Simulation summary

At the DFT (r2SCAN) level, Ti₄AlGa (Cmmm) shows a volume of 16 Å³/atom.
According to OFR2, ZrCo₂In (Fm3̄m) has a volume of 15 Å³/atom.